Simulation summary

Within LDA, a neutral Al vacancy in AlPSe4 (C2) (36-atom cell) is found to have a net spin moment of the cell of 0.973 μB and a largest spin moment on one atom of 0.319 μB.
The V_F^{0} defect (2-fold site) in F4K2Ni (I4/mmm, tetragonal) (28-atom supercell) was studied in PBE (remark: doubtful: the moment doesn't fit the electron count, so bands are partly filled on this k-mesh), where its net spin moment of the cell equals 0.788 μB and its largest spin moment on one atom equals 1.596 μB.
Within PBEsol, the V_Sn^{0} defect in O8Sn3Zn2 (P6_3mc, hexagonal) (26-atom supercell) is found to have a net spin moment of the cell of 4 μB and a largest spin moment on one atom of 0.640 μB.
C substituting for N (3-fold site) in InAl2N3 (Cmc21) (16.7% C) was studied in r2SCAN, where its net spin moment of the cell equals 1 μB and its largest spin moment on one atom equals 0.307 μB.
Within revTPSS, the V_Ge^{0} defect in Ge3N8Zr3 (R3, rhombohedral) (28-atom supercell) is found to have a net spin moment of the cell of 4 μB and a largest spin moment on one atom of 0.467 μB.
The Ga_Ge defect in Ge3N4 (I-43d, cubic) (1 of 12 replaced) was studied in LDA, where its net spin moment of the cell equals 1 μB and its largest spin moment on one atom equals 0.103 μB.
Within vdW-DF-C09, the Br_Se defect (next to 2 Hf and 1 Pt) in HfPtS2Se2 (Pm, monoclinic) (1 of 8 replaced) (remark: doubtful) is found to have a net spin moment of the cell of 0.332 μB and a largest spin moment on one atom of 0.116 μB.
Sb substituting for S (site 3 of 3) in HfSSe (P3m1) (1 in 12) was studied in PBE+D3(BJ) (remark: doubtful), where its net spin moment of the cell equals 0.285 μB and its largest spin moment on one atom equals 0.065 μB.